DFT results

compound  symmetry  system  method  result
Zn4BaO5  Pmn21  -  r²SCAN  formation energy -1.9 eV/atom
Ti4Mo2Fe7  R-3m  (01-15) surface  r²SCAN  γ_surf 2.7 J/m2
Pt3Pd5Mn  P31m  -  r²SCAN  net spin moment 0.7 Bohr magnetons per atom
Ti2ZnBaN4  P213  -  r2SCAN+rVV10  theoretical density 5.06 g cm⁻³; ΔE vs. competing phases 34 meV per atom; cohesive energy 5.43 eV/atom
MgCuGe3N5  C2  -  r²SCAN  calculated energy band gap 0.5 eV
TaNbIr8  Amm2  -  r²SCAN  theoretical density 20.43 g cm⁻³; ΔE vs. competing phases 28 meV per atom; cohesive energy 7.69 eV/atom; density of states at the Fermi level 0.42 per eV per atom
Zr3O  P6222  (10-13)-oriented surface  GGA-PBEsol  γ_surf 1.9 J/m2
CrIn2Te6  P-1  -  r2SCAN+rVV10  cell volume per atom 30 Å3/atom
SnTeS4  P-3m1  -  r2SCAN+rVV10  theoretical density 4.35 g cm⁻³; ΔE vs. competing phases 51 meV per atom; cohesive energy 3.26 eV/atom
SrBr2F8  I-4  -  r2SCAN+rVV10  formation energy -1.9 eV/atom
GeSb2O7  C2/c  -  r2SCAN+rVV10  theoretical density 6.61 g cm⁻³; ΔE vs. competing phases 27 meV per atom; cohesive energy 4.55 eV/atom
HfZr2N4  Cmc21  -  r²SCAN  formation energy -1.8 eV/atom
ReBe2  P6/mmm  -  r²SCAN  cell volume per atom 10 Å3/atom
NiAg2F4  Pbam  (010)-oriented surface  r²SCAN  ionization potential (IP) 6.4 eV
Ga4As3P  I-42m  -  r²SCAN  cell volume per atom 22 Å3/atom
Pt8CrO4(SO4)7  P-4  (001) surface, no spin  r²SCAN  ionization potential (IP) 5.1 eV